When the saddle point for breaking the In-N bond of the InCl2(H2O)-NHIn(OH)2(H2O) cluster (InN model) by the OH⁻ anion in water (3 further explicit waters, etchant at 1 mol/L, hydrolysis; at this point: In-N breaks) is calculated with B3LYP-D4/C-PCM, the indium–nitrogen separation along the bond to the leaving group is 3.067 Å and the unsigned wavenumber of the imaginary mode is 147 cm⁻¹.
When the first transition state (TS1) for HF2⁻ attack on InF2(H2O)-NHIn(OH)2(H2O) (a cluster representing InN) leading to In–N bond rupture in water (3 further explicit waters, etchant at 1 mol/L, a path on which the metal first binds the new group; at this point: In-F forms and In-O breaks) is calculated with B3LYP-D4/C-PCM, the indium–nitrogen separation along the bond to the leaving group is 2.183 Å, the unsigned wavenumber of the imaginary mode is 85 cm⁻¹, the indium–fluorine separation along the forming bond is 2.488 Å and the forming bond–leaving group bond angle is 82 deg.